Calculated properties

MgPd2Cu in #123 by LDA (remark: doubtful: it includes the strain energy of another functional's geometry) -> heat of formation -0.48 eV per atom